Simulation summary

Ba<sub>5</sub>Au<sub>6</sub> (space group No. 65) | r²SCAN | mean Bader atomic volume of barium: 29.5 Å3 | mean Bader atomic volume of gold: 35.1 Å3
CaYAg<sub>6</sub> (space group No. 200) | r²SCAN | mean Bader atomic volume of calcium: 12.8 Å3 | mean Bader atomic volume of yttrium: 15.3 Å3 | mean Bader atomic volume of silver: 22.3 Å3